DFT results

Q: What does harmonic transition-state theory on RPBE//rev-vdW-DF2 give for the reaction Mo((CH3)3CN)2(C2H5)Cl* → Mo((CH3)3CN)2(C2H4)Cl* + H* on Mo(110)?
A: The 300 °C reverse rate constant per site at unit coverages, log10(k/s⁻¹) is 3.3.

Q: What does HSE06-D3(BJ)//r2SCAN+rVV10 give for the reaction Hf* + 4 F* + H2(g) → Hf vacancy + HfHF3(g) + HF(g) at a top Hf atom (originally bonded to already come out onto the surface, 6.3 Å from its site, and has 6 F) on fluorinated monoclinic HfO2(-111), with 18.3 F per nm² (in a rebuilt form of the surface, 1.31 nm² cell) (remark: r2SCAN+rVV10 missed its lab check on which materials etch; the surface has many rebuilt forms, and lower ones may exist; the surface is metastable, as it has a lower form)?
A: The overall reaction energy, normalised to the number of atoms removed is 4.60 eV.